DFT results

- RhPt₅ (Cmmm, orthorhombic), -1.5% isotropic strain within the (010) plane: hybrid DFT (HSE06) lowest zone-center optical phonon frequency (negative if imaginary) 93.55 cm-1
- LaSc₂Ga₃ (P4/mmm, tetragonal), (001) biaxial strain, ε_∥ = +1.6%, ε_⊥ = 0: hybrid DFT (HSE06) lowest zone-center optical phonon frequency (negative if imaginary) 72.32 cm-1
- LaHfIr₂ (P4/mmm, tetragonal): DFT (PBEsol) lowest zone-center optical phonon frequency (negative if imaginary) 70.84 cm-1, phonon-limited basal-plane resistivity at room temperature 45.18 μΩ·cm, ρ_c (phonon-limited, 300 K) 46.91 μΩ·cm, dimensionless electron–phonon coupling λ_el-ph 1.216, electronic mean free path ℓ at room temperature 3.225 nm
- CoSi (P63/mmc): DFT (PBEsol) lowest zone-center optical phonon frequency (negative if imaginary) 224.5 cm-1
- AuPd₂ (I4/mmm, tetragonal): DFT (PBEsol) lowest zone-center optical phonon frequency (negative if imaginary) 100.8 cm-1
- Hf₂Ti₂P (P3̄m1, trigonal): HSEsol lowest zone-center optical phonon frequency (negative if imaginary) 89.39 cm-1
- In2PBi (I-42d): MACE-MPA-0 (machine-learned potential) lowest zone-center optical phonon frequency (negative if imaginary) 37.47 cm-1
- LiIrTe₂ (P3̄m1, trigonal): DFT (PBEsol) lowest zone-center optical phonon frequency (negative if imaginary) 148.5 cm-1
- Cd3HgTe4 (R3m), at 1 GPa: DFT (PBEsol) lowest zone-center optical phonon frequency (negative if imaginary) 18.90 cm-1
- CdZnSi₂SbP₃ (P1, triclinic), at a pressure of 4 GPa: hybrid DFT (HSE06) lowest zone-center optical phonon frequency (negative if imaginary) 66.94 cm-1
- TaMo₅ (P2/m, monoclinic), -1% [100] uniaxial strain: CHGNet 0.3.0 (machine-learned potential) lowest zone-center optical phonon frequency (negative if imaginary) 56.91 cm-1
- PtVTe₃S (P3m1, trigonal): r²SCAN+D3(BJ) lowest zone-center optical phonon frequency (negative if imaginary) 33.87 cm-1
- TiIr7 (Fm-3m), -2% biaxial strain in the (001) plane: PET-OMat-S (machine-learned potential) lowest zone-center optical phonon frequency (negative if imaginary) 93.88 cm-1
- Sb₂Se₂Te (R3m, rhombohedral): r²SCAN+D3(BJ) lowest zone-center optical phonon frequency (negative if imaginary) 45.61 cm-1
- CuPt₄ (I4/m, tetragonal), +0.8% isotropic strain within the (001) plane: DFT (r2SCAN) lowest zone-center optical phonon frequency (negative if imaginary) 96.84 cm-1
- SrCuSi (P6₃/mmc, hexagonal): DFT (r2SCAN) lowest zone-center optical phonon frequency (negative if imaginary) 83.96 cm-1
- In5GaN5As (P3m1): MACE-MPA-0 (machine-learned potential) lowest zone-center optical phonon frequency (negative if imaginary) 28.46 cm-1
- 1T-hafnium diselenide (P3̄m1, trigonal), -0.5% [112̄0] uniaxial strain: rev-vdW-DF2 lowest zone-center optical phonon frequency (negative if imaginary) 93.94 cm-1, lattice thermal conductivity at room temperature, averaged over x, y and z 7.394 W m-1 K-1, lattice thermal conductivity κ_⊥ (normal to c) at room temperature 9.999 W m-1 K-1, κ_L,c(300 K) 2.182 W m-1 K-1, average κ_L at room temperature (isotopically pure) 7.466 W m-1 K-1
- MgAg₂Al₂ (C2/m, monoclinic), +2.4% isotropic strain within the (001) plane: PET-MAD-S 1.6 (machine-learned potential) lowest zone-center optical phonon frequency (negative if imaginary) 71.17 cm-1
- CaCd₂Zn₂Te₅ (R3m, rhombohedral), +0.75% [0001] uniaxial strain: DFT (r2SCAN) lowest zone-center optical phonon frequency (negative if imaginary) 12.47 cm-1
- PbHgTe₂ (Pmn2₁, orthorhombic), at a pressure of 1 GPa: DFT (r2SCAN) lowest zone-center optical phonon frequency (negative if imaginary) 21.78 cm-1
- Cr4PtGaS8 (F-43m): DFT (r2SCAN) lowest zone-center optical phonon frequency (negative if imaginary) -123.7 cm-1
- Li₂CdSnSe₄ (I4̄2m, tetragonal): DFT (r2SCAN) lowest zone-center optical phonon frequency (negative if imaginary) 56.46 cm-1
- Mg₂CdZnSe₄ (Cm, monoclinic), -1.6% isotropic strain within the (001) plane: DFT (PBEsol) lowest zone-center optical phonon frequency (negative if imaginary) 39.89 cm-1, relative permittivity ε_r (electronic contribution, averaged over directions) 5.942, long-wavelength index of refraction (isotropic average) 2.438